{"compound": "gaseous SiMe4", "system": "name: tetramethylsilane", "method": "B2GP-PLYP-D3(BJ)//ωB97X-D3(BJ)", "remark": "not checked against measurements", "vertical ionization energy [eV]": 10.42, "adiabatic ionization energy [eV]": 9.29}
{"compound": "gaseous SbH2(vinyl)", "system": "name: dihydrido(vinyl)antimony", "method": "B2GP-PLYP-D3(BJ)//ωB97X-D3(BJ)", "remark": "not checked against measurements", "vertical ionization energy [eV]": 9.26, "adiabatic ionization energy (the cation is rearranged) [eV]": 7.44}